DFT results

niobium vanadium oxide (NbV3O10) (Pm, No. 6); SCAN+rVV10 (remark: doubtful); electron band mass 1.59 m_0
potassium gallium hydride (K2GaH5) (P4/mmm, No. 123); vdW-DF3-opt1; electron band mass 0.40 m_0
zirconium palladium bismuth arsenide (Zr3Pd4Bi2As2) (I-42m, No. 121); HISS; electron band mass 0.24 m_0
Na-Ba-Sr-Bi compound Na2BaSrBi2 (P-4m2, No. 115); HISS; electron band mass 0.16 m_0
Cu4Zn2Si2SeS7 (Pm, No. 6); PBEsol; electron band mass 0.20 m_0
BeCd4S2Te3 (R3m, No. 160); r2SCAN; electron band mass 0.13 m_0
Cd2HgSSe2 (P3m1, No. 156); HSE03; electron band mass 0.07 m_0
RbMgAuSe2 (Cmme); SOGGA (remark: doubtful); electron band mass 0.32 m_0
cadmium tantalum oxide (CdTa2O6) (Imm2, No. 44); N12 (remark: doubtful); electron band mass 0.77 m_0
magnesium lead tin telluride (MgPb3SnTe5) (R3m, No. 160); rev-vdW-DF2; electron band mass 0.18 m_0
magnesium zirconium oxide (MgZr2O5) (Cmcm, No. 63); r2SCAN; electron band mass 1.58 m_0
cesium sodium niobium selenide (Cs2NaNbSe4) (I-42m, No. 121); LDA; electron band mass 0.70 m_0